Crystal  Symmetry  System  Functional  Film refractive index at 279 nm  279 nm k value of the film
MnFe₃O₅  Cmcm  gap: HSE06, wavelength: 279, period: 113, width: 34, height: 169  r2SCAN+U with the gap of HSE06, with independent particles  2.41  1.01
Bi₂NiO₆  P4₂/mnm  gap: HSE06, wavelength: 279, period: 112, width: 34, height: 169  r2SCAN+U with the gap of HSE06, with independent particles  2.33  0.89